formula & symmetry & functional & remark & bulk elastic modulus [GPa] \\
\hline
Ti3Nb3Pt2 & R32 & MACE-MPA-0 (machine-learned potential) & - & 205 \\
YTaN2O & Pmc21 & DFT-r2SCAN & - & 183 \\
FeCo4Pd3B8 & P1 & PET-OMat-S (machine-learned potential) & - & 261 \\
BaSrS2O8 & P-3m1 & SevenNet-l3i5+D3(BJ) (machine-learned potential) & - & 50 \\
Bi₃GaO₆ & No. 14 & DFT-r2SCAN & - & 140 \\
Au₆Cu & No. 139 & PET-OMat-S (machine-learned potential) & doubtful: the cells may differ in a second way, such as a distortion that only some of them made, so their differences needn't come from the stated change & 133 \\
Ru2Ni3Al2Si3 & Amm2 & DFT-r2SCAN & - & 223 \\
Li₂Cd₂In₂Te₅Se & No. 1 & DFT-r2SCAN & - & 30 \\
Ir2Pd2CoNi3Si4 & Fmm2 & DFT-PBEsol & - & 238 \\
La2Pt2SiGe3 & Amm2 & PET-OMat-S (machine-learned potential) & - & 97 \\
Mg₆Se₄TeS & No. 8 & SevenNet-0 (machine-learned potential) & - & 44 \\
InGa₄P₅ & No. 119 & DFT-PBEsol & - & 81 \\